Computed values

When NH2 adsorbed on Mo(321) precovered with 6.3 I per nm² (1.11 nm² cell) is calculated with rev-vdW-DF2, the minimum bond length from adsorbed-species nitrogen to surface molybdenum is 2.11 Å and the maximum N-H bond length within the adsorbate is 1.03 Å.